Formula & System & Functional & Remark & Result \\
\hline
amorphous In-Ga-Zn oxide (In:Ga:Zn = 1:1:2) & Zn atom (bonded to 4 O; 3.99 Å from the defect) at interstitial H (charge -1; as a hydroxyl; nearest metals Zn at 2.4 Å, Zn at 2.5 Å, In at 2.7 Å, Zn at 2.8 Å and Zn at 3.3 Å) & r2SCAN & such values missed their lab check; a learned potential made the glass; metals trap two of the electrons, and in HSE06 such forms are almost never as stable as charge +1; includes a lasting rearrangement of the glass & C_Q (e²qQ/h) of ⁶⁷Zn 18.3 MHz; asymmetry η$_{Q}$ of the quadrupole coupling tensor 0.30 \\
InGaZnO$_{4}$ in the amorphous state & Zn atom (bonded to 5 O; to 4 O without the defect; 2.75 Å from the defect) at interstitial H (charge -1; as a hydroxyl; nearest metals Ga at 2.2 Å, Ga at 2.5 Å, Ga at 2.7 Å, Zn at 2.8 Å and In at 3.0 Å) & HSE06 on r2SCAN geometries & such values missed their lab check; a learned potential made the glass; metals trap two of the electrons, and in HSE06 such forms are almost never as stable as charge +1; includes a lasting rearrangement of the glass & C_Q (e²qQ/h) of ⁶⁷Zn -15.5 MHz \\
a-Ga-Zn-O (cation ratio Ga:Zn = 1:2) & Zn atom (bonded to 4 O; to 5 O without the defect; 2.30 Å from the defect) at an O vacancy holding two H (charge +2; as one H on metal and a hydroxyl; the missing O was bonded to 2 Ga and 1 Zn; nearest metals Ga at 1.8 Å, Ga at 1.9 Å, Zn at 2.3 Å, Zn at 2.7 Å and Zn at 3.6 Å) & HSE06 on r2SCAN geometries & such values missed their lab check; a learned potential made the glass & C_Q (e²qQ/h) of ⁶⁷Zn 47.7 MHz \\
a-Ga-Zn-O (cation ratio Ga:Zn = 1:5) & Zn atom (bonded to 4 O; 2.50 Å from the defect) at interstitial H (charge -1; as a hydroxyl; nearest metals Ga at 2.4 Å, Zn at 2.5 Å, Zn at 2.5 Å, Zn at 2.6 Å and Zn at 3.0 Å) & r2SCAN & such values missed their lab check; a learned potential made the glass; it may ionize in a larger cell; metals trap two of the electrons, and in HSE06 such forms are almost never as stable as charge +1; includes a lasting rearrangement of the glass & C_Q (e²qQ/h) of ⁶⁷Zn -15.2 MHz; asymmetry η$_{Q}$ of the quadrupole coupling tensor 0.55 \\
amorphous InGaZnO_x (In/Ga/Zn molar ratio 4/2/3) & Zn atom (bonded to 4 O at 1.87 to 2.05 Å), defect-free, quenched sample 2 & r2SCAN & such values missed their lab check; a learned potential made the glass & C_Q (e²qQ/h) of ⁶⁷Zn 21.9 MHz; asymmetry η$_{Q}$ of the quadrupole coupling tensor 0.67 \\
amorphous In-Ga-Zn oxide (In:Ga:Zn = 1:1:4) & Zn atom (neighbours O at 1.88, 1.89 and 1.93 Å; nearest metal Ga at 2.77 Å; 2.05 Å from the defect) at an O vacancy (charge +2; the missing O was bonded to 1 In and 3 Zn; nearest metals Zn at 1.9 Å, Zn at 2.1 Å, In at 2.2 Å, Zn at 2.5 Å and Zn at 3.6 Å) & r2SCAN & such values missed their lab check; a learned potential made the glass & C_Q (e²qQ/h) of ⁶⁷Zn 51.8 MHz; asymmetry η$_{Q}$ of the quadrupole coupling tensor 0.19 \\
amorphous InGaZnO_x (In/Ga/Zn molar ratio 2/1/2) & Zn atom (bonded to 3 O and 1 H; to 4 O without the defect; 1.94 Å from the defect) at an O vacancy holding one H (charge +1; as H on metal; the missing O was bonded to 1 In, 1 Ga and 1 Zn; nearest metals Ga at 1.8 Å, Zn at 1.9 Å, In at 2.2 Å, In at 3.5 Å and Ga at 3.5 Å) & r2SCAN & such values missed their lab check; a learned potential made the glass & C_Q (e²qQ/h) of ⁶⁷Zn 33.0 MHz; asymmetry η$_{Q}$ of the quadrupole coupling tensor 0.70 \\
a-In-Zn-O (cation ratio In:Zn = 1:3) & Zn atom (bonded to 4 O; 3.24 Å from the defect) at interstitial H (charge -1; as H on metal; nearest metals Zn at 1.7 Å, Zn at 1.7 Å, Zn at 2.5 Å, Zn at 2.7 Å and Zn at 2.8 Å) & r2SCAN & such values missed their lab check; a learned potential made the glass; usually not the lowest form at this charge & C_Q (e²qQ/h) of ⁶⁷Zn 25.2 MHz; asymmetry η$_{Q}$ of the quadrupole coupling tensor 0.45 \\
amorphous In-Ga-Zn oxide (In:Ga:Zn = 1:3:6) & Zn atom (bonded to 5 O at 1.94 to 2.20 Å), defect-free, quenched sample 2 & HSE06 on r2SCAN geometries & such values missed their lab check; a learned potential made the glass; the sign means little, as η is near 1 & C_Q (e²qQ/h) of ⁶⁷Zn -9.0 MHz \\
amorphous InGaZnO_x (In/Ga/Zn molar ratio 5/1/6) & Zn atom (bonded to 3 O; 2.76 Å from the defect) at an O vacancy holding two H (charge +2; as one H on metal and a hydroxyl; the missing O was bonded to 1 In and 3 Zn; nearest metals Zn at 1.8 Å, In at 2.0 Å, Zn at 2.4 Å, Zn at 2.4 Å and In at 3.6 Å) & LAK on r2SCAN geometries & such values missed their lab check; a learned potential made the glass; includes a lasting rearrangement of the glass & C_Q (e²qQ/h) of ⁶⁷Zn 54.3 MHz \\
a-In-Zn-O (cation ratio In:Zn = 1:5) & Zn atom (bonded to 4 O; 3.23 Å from the defect) at interstitial H (charge -1; as H on metal; nearest metals Zn at 1.6 Å, In at 2.1 Å, Zn at 2.6 Å, Zn at 3.2 Å and Zn at 3.2 Å) & r2SCAN & such values missed their lab check; a learned potential made the glass; usually not the lowest form at this charge & C_Q (e²qQ/h) of ⁶⁷Zn 21.5 MHz; asymmetry η$_{Q}$ of the quadrupole coupling tensor 0.65 \\
amorphous In-Ga-Zn oxide (In:Ga:Zn = 2:1:1) & Zn atom (bonded to 4 O; 3.27 Å from the defect) at an O vacancy holding one H (charge -1; as H on metal; the missing O was bonded to 1 In and 2 Ga; nearest metals Ga at 1.9 Å, In at 2.0 Å, Ga at 2.7 Å, Zn at 3.1 Å and Zn at 3.3 Å) & r2SCAN & such values missed their lab check; a learned potential made the glass; it may ionize in a larger cell; metals trap two of the electrons, and in HSE06 such forms are almost never as stable as charge +1 & C_Q (e²qQ/h) of ⁶⁷Zn -30.4 MHz; asymmetry η$_{Q}$ of the quadrupole coupling tensor 0.74 \\
amorphous InGaZnO_x (In/Ga/Zn molar ratio 2/1/3) & Zn atom (bonded to 4 O; 3.72 Å from the defect) at interstitial H (charge +1; as a hydroxyl; nearest metals Zn at 2.4 Å, Zn at 2.4 Å, In at 2.7 Å, In at 2.8 Å and In at 2.8 Å) & LAK on r2SCAN geometries & such values missed their lab check; a learned potential made the glass & C_Q (e²qQ/h) of ⁶⁷Zn -20.3 MHz \\